Calculated properties

formula	space group	system	method	remark	result
Nb3Ni2	P63/mmc	-	MS0	-	electronic density of states near the Fermi level (within about 0.2 eV) 1.102 states/eV per atom
BaMgAg2As2O8	P-3	-	r2SCAN	doubtful	hole effective mass (harmonic mean over directions) 1.903 mₑ
GaMn6Si5Zr	No. 187	-	PBEsol+DMFT	-	largest persistent d-electron local moment in the paramagnet 1.219 μB; max. d-shell μ_inst 2.231 μB; mass enhancement m*/m 2.697
AsCoO6Sr2	No. 87	-	PET-OMat-S (machine-learned potential)	not the ground state; without LO-TO splitting	highest phonon wavenumber at q = 0 (without LO–TO splitting) 655 cm⁻¹
AlFe5Ti6	No. 71	-	MS-PBEl	doubtful: it includes the strain energy of another functional's geometry	formation energy per atom -0.38 eV per atom
Sc3RhCu2Ge3	Amm2	-	r2SCAN	-	formation energy per atom -0.80 eV per atom
IrMo4	No. 87	-	PBEsol	-	elastic tensor component C33 333.5 GPa; elastic tensor component C44 111.5 GPa; VRH Poisson's ratio 0.368; longitudinal sound speed in the polycrystalline material 5.656 km/s; v_t (polycrystal) 2.585 km/s; Debye temperature from elastic constants 350.8 K
Mg4SSe4Zn	No. 1	under uniaxial strain of -2% in the [001] direction	PBEsol	-	V/N 24.5 Å³ per atom